When Al on Zn's site in BiZn2VO6 (space group P-1) (site 2i at 0.28 0.91 0.59, in the growth that favours it most) is calculated with r2SCAN with HSE06 band edges (remark: further charges may be stable), the formation energy with Fermi level at valence band top (charge 0) is 1.44 eV. When Cl on O's site in CaCu2O4 (space group I41/a) (in equilibrium with the phases into which the crystal would decompose) is calculated with r2SCAN with HSE06 band edges (remark: further charges may be stable), the formation energy with Fermi level at valence band top (charge +1) is 0.56 eV. We ran r2SCAN with HSE06 band edges on a Cl(O) center in ordered Mg0.25Cd0.75O (space group P-43m) (in the growth that favours it most) (remark: further charges may be stable) and found that its formation energy with Fermi level at valence band top (charge 0) is 0.06 eV. We ran r2SCAN with HSE06 band edges on Cr on Ge's site in BeGeN2 (space group Pna21) (in equilibrium with the phases into which the crystal would decompose) and found that its formation energy with Fermi level at valence band top (charge +2) is -0.54 eV and its formation energy with Fermi level at valence band top (charge +1) is 0.02 eV. We ran r2SCAN+rVV10 with HSE06 band edges on a Gd(Ag) center in ScAgBaSe3 (space group P21/m) (in the growth that favours it most) (remark: further charges may be stable) and found that its formation energy with Fermi level at valence band top (charge +2) is 1.85 eV. When C on O's site in Hf3O3N2 (space group Cmcm) (site 4c at 0 0.75 0.25, in the growth that favours it most) is calculated with r2SCAN with HSE06 band edges (remark: further charges may be stable), the formation energy with Fermi level at valence band top (charge +4) is -2.66 eV, the formation energy with Fermi level at valence band top (charge +3) is -0.73 eV, the formation energy with Fermi level at valence band top (charge +2) is 0.43 eV, the formation energy with Fermi level at valence band top (charge +1) is 2.20 eV, the formation energy with Fermi level at valence band top (charge 0) is 4.43 eV and the formation energy with Fermi level at valence band top (charge -1) is 5.72 eV. We ran r2SCAN with HSE06 band edges on a Ti(Nb) center in NbCuO3 (space group P21/c) (in the growth that favours it most) (remark: further charges may be stable) and found that its formation energy with Fermi level at valence band top (charge 0) is 0.10 eV and its formation energy with Fermi level at valence band top (charge -1) is 1.04 eV. When an Y(Cu) center in CuY3O6 (space group P-1) (in equilibrium with the phases into which the crystal would decompose) is calculated with r2SCAN with HSE06 band edges, the formation energy with Fermi level at valence band top (charge 0) is 1.09 eV. When an Al(Ge) center in Ga2Na2GeO6 (space group C2/m) (in the growth that favours it most) is calculated with r2SCAN with HSE06 band edges (remark: further charges may be stable), the formation energy with Fermi level at valence band top (charge 0) is 1.57 eV and the formation energy with Fermi level at valence band top (charge -1) is 3.22 eV. We ran r2SCAN+rVV10 with HSE06 band edges on a Mn(Sn) center in SnCdCu2TeSe3 (space group Cm) (in the growth that favours it most) (remark: further charges may be stable) and found that its formation energy with Fermi level at valence band top (charge 0) is 1.03 eV. When a Cl(O) center in ordered Mg0.5Hg0.5O (space group R-3m) (in equilibrium with the phases into which the crystal would decompose) is calculated with r2SCAN with HSE06 band edges (remark: further charges may be stable), the formation energy with Fermi level at valence band top (charge +1) is 0.55 eV. When a Zn(Ba) center in BaZn2P2O8 (space group P21/c) (in the growth that favours it most) is calculated with r2SCAN with HSE06 band edges, the formation energy with Fermi level at valence band top (charge +1) is 0.00 eV. When an Al(Zn) center in ZnO (in the growth that favours it most) is calculated with r2SCAN with HSE06 band edges (remark: further charges may be stable), the formation energy with Fermi level at valence band top (charge 0) is 0.22 eV. When Mn on Cd's site in CdBeS2 (space group Pna21) (in the growth that favours it most) is calculated with r2SCAN with HSE06 band edges (remark: further charges may be stable), the formation energy with Fermi level at valence band top (charge 0) is 0.10 eV. When Ho on Ba's site in Ba2NH (space group R-3m) (in the growth that favours it most) is calculated with r2SCAN with HSE06 band edges (remark: further charges may be stable), the formation energy with Fermi level at valence band top (charge +1) is -0.55 eV and the formation energy with Fermi level at valence band top (charge 0) is 1.43 eV. We ran r2SCAN with HSE06 band edges on Co on Mg's site in Ba2MgC6O6N6 (space group R-3) (in equilibrium with the phases into which the crystal would decompose) and found that its formation energy with Fermi level at valence band top (charge +1) is -0.34 eV. When S vacancy in CoSbS3 (space group Pnma) (site 4c at 0.28 0.25 0.21, in the growth that favours it most) is calculated with r2SCAN with HSE06 band edges (remark: further charges may be stable), the formation energy with Fermi level at valence band top (charge -2) is 3.24 eV. We ran r2SCAN with HSE06 band edges on Nb on Ti's site in TiGeO4 (space group Cmmm) (in the growth that favours it most) (remark: further charges may be stable) and found that its formation energy with Fermi level at valence band top (charge +1) is -2.46 eV and its formation energy with Fermi level at valence band top (charge 0) is 0.28 eV. We ran r2SCAN with HSE06 band edges on a La(Ba) center in 6H-perovskite MgBa3Sb2O9 (site 2b at 0 0 0.25, in the growth that favours it most) and found that its formation energy with Fermi level at valence band top (charge +1) is -2.02 eV and its formation energy with Fermi level at valence band top (charge -1) is 6.50 eV. We ran r2SCAN with HSE06 band edges on a V(Sr) center in alpha-NaFeO2-type HfSrN2 (in the growth that favours it most) (remark: further charges may be stable) and found that its formation energy with Fermi level at valence band top (charge +4) is 1.75 eV and its formation energy with Fermi level at valence band top (charge +2) is 2.23 eV. When a Nb(i) center in Nb2O13Se4 (space group Pc) (in the growth that favours it most) is calculated with r2SCAN with HSE06 band edges (remark: further charges may be stable), the formation energy with Fermi level at valence band top (charge +1) is 2.66 eV. When F on O's site in Sr4Nb2O9 (space group P63/m) (site 6h at 0.45 0.04 0.25, in the growth that favours it most) is calculated with r2SCAN with HSE06 band edges, the formation energy with Fermi level at valence band top (charge 0) is 1.27 eV. We ran r2SCAN with HSE06 band edges on a Nb(Ta) center in Nb3TaLi4O12 (space group R3) (in the growth that favours it most) (remark: further charges may be stable) and found that its formation energy with Fermi level at valence band top (charge +4) is -3.76 eV, its formation energy with Fermi level at valence band top (charge +3) is -3.00 eV, its formation energy with Fermi level at valence band top (charge +2) is -1.92 eV and its formation energy with Fermi level at valence band top (charge 0) is -0.03 eV. When a Zr(Ho) center in M-type TaHoO4 (in the growth that favours it most) is calculated with r2SCAN with HSE06 band edges (remark: further charges may be stable), the formation energy with Fermi level at valence band top (charge 0) is 0.85 eV.